Computed values

With r2SCAN, we obtain for Ga1 N3 Sc2 (Pmmm, orthorhombic) a volume of 10.8 Å³ per atom.
With PBEsol+D3(BJ), we obtain for LiCa2AgCl6 (R3) a volume of 22.9 Å³ per atom.
Calculations on C1 Mg1 N2 (Pnma, orthorhombic) (pressurized to 6 GPa) with PBEsol yield a volume of 9.9 Å³ per atom.
With LDA, we obtain for B2 Pb1 S3 Se1 (C2, monoclinic) a volume of 18.8 Å³ per atom.